Computed values

monoclinic HfO2 (P21/c), vacancy of O next to a vacancy of O, on the O site with 4 Hf neighbours at a mean 2.20 Å and the O site with 3 Hf neighbours at a mean 2.08 Å, net spin 0 μB at charge +2 and 1 μB at charge +1, in a metastable form at charge +2
functional: HSE
remark: the pair isn't bound at some charges; such energies were too low in their lab check
vertical luminescence energy for conduction-band electron capture, initial defect charge +2: 1.27 eV
vertical excitation energy from the defect level to the CBM, initial charge state +1: 2.92 eV

amorphous In-Ga-Zn oxide (In:Ga:Zn = 1:1:2), O atom (neighbours Ga at 1.82 Å (which has 4 O), Ga at 1.86 Å (4 O), Zn at 2.03 Å (4 O)), defect-free, quenched sample 5, 1 eV broadening, energy scale calibrated to ZnO's measured peak
functional: r2SCAN with half a core hole
remark: such values missed their lab check; a learned potential made the glass
oxygen K-edge XAS onset (0.25 Mb cross-section threshold): 532.98 eV
O K-edge XAS intensity-weighted average energy (IWAE, 528–548 eV): 538.95 eV
energy of the 1st of 2 peaks in the oxygen K-edge X-ray absorption spectrum: 537.2 eV
hν at the 2nd of 2 O K-edge absorption maxima: 546.2 eV